First-principles data

r2SCAN predicts that V₁₂Al₃Sb (space group Pmmm) has a states at Fermi level with spin-orbit coupling of 1.22 per eV per atom. r2SCAN predicts that ScMgB₄ (space group Immm) has a mean Bader charge (Sc) of 1.63 e, a mean Bader charge (Mg) of 1.67 e and a mean Bader charge (B) of -0.82 e. r2SCAN gives FeNiPd14 (space group Amm2) a field gradient Vzz (Fe) of -2.97 ×10²¹ V/m², a field gradient's asymmetry (Fe) of 0.12, a field gradient Vzz (Ni) of -2.48 ×10²¹ V/m², a field gradient's asymmetry (Ni) of 0.62, a quadrupole coupling size (Ni) of 9.71 MHz and a highest NQR line (Ni) of 5.16 MHz. r2SCAN gives Sr₂NiCu₃ (space group Fmmm) a wavelength (dip in reflectance) of 600 nm and a reflectance (dip in reflectance) of 48 %. r2SCAN gives Y4GaAl12 (space group Im-3m) an absorption of a small sphere in water (400 to 700 nm) of 11 μm²/μm³ and an absorption of a small sphere in water (700 to 1350 nm) of 3.2 μm²/μm³. r2SCAN gives Ac₂IrHg (space group R3̄m) an interband ε2 (3 eV) of 9.1 and an interband ε2 (5 eV) of 4.1. r2SCAN predicts that TiNb₆Mo₅ (space group Cmmm) has a states at the Fermi level of 0.91 per eV per atom. r²SCAN+U gives Sr₂InMoO₆ (space group P2₁/c) an effective density of valence states at 300 K of 2e+20 per cm³, a distance to the next valence band of its spin of 0.01 eV and a distance to the valence top of the other spin of 1.79 eV. r²SCAN shifted to the HSE06 gap predicts that DyCu(TeO₃)₂Cl (space group P2₁/c) has a refractive index at 589 nm (at 3° from c) of 1.86, a refractive index at 589 nm (along b) of 1.96 and a refractive index at 589 nm (nearly perpendicular to the bc plane) of 2.04. HSE06 gives Pb₄IF₇ (space group Cmcm) a theoretical least direct gap of 4.26 eV, a theoretical band gap with spin-orbit coupling of 3.44 eV and a theoretical least direct gap with spin-orbit coupling of 3.63 eV. r2SCAN predicts that Ho₂CuGe₄O₁₂ (space group P1̄) has an elastic constant (C44) of 45.7 GPa, an elastic constant (C55) of 57.8 GPa, an elastic constant (C66) of 49.2 GPa, an elastic constant (C14) of -10.9 GPa, an elastic constant (C15) of -2.7 GPa and an elastic constant (C16) of -15.2 GPa. r²SCAN+rVV10 predicts that Hg(PF₆)I (space group P1) has an electron mass (along a) of 0.20 m_e, an electron mass (at 9° from c) of 1.4 m_e and an electron mass (at 9° from the normal to the ac plane) of 2.2 m_e. r²SCAN+rVV10 gives C₁₃H₃₂Br₂N₂O₂ (space group P1) a mean Bader charge (C) of 0.14 e, a mean Bader charge (H) of 0.13 e, a mean Bader charge (O) of -1.25 e, a mean Bader charge (N) of -1.01 e and a mean Bader charge (Br) of -0.75 e. r2SCAN gives VRh₅Zn₄ (space group P4/mmm) an interband ε2 (3 eV) of 17 and an interband ε2 (5 eV) of 5.8. r2SCAN gives BaCu₃Zn₉ (space group C2/m) a volume of 16 Å³ per atom. r2SCAN gives Mg₈In₃Bi₂ (space group Cmmm) a nearest neighbours (Mg–In) of 2.94 Å and a nearest neighbours (Mg–Bi) of 3.01 Å.